Computed values

crystal & space group & system & theory & volume per atom [Å³/atom] \\
\hline
ordered GaP$_{0.5}$As$_{0.25}$Sb$_{0.25}$ & P3m1 & -1.5% biaxial strain parallel to (0001) & SevenNet-l3i5 (machine-learned potential) & 23.0 \\
Ba$_4$Hf$_3$Se$_{10}$ & I4/mmm & - & PET-MAD-S 1.6 (machine-learned potential) & 29.5 \\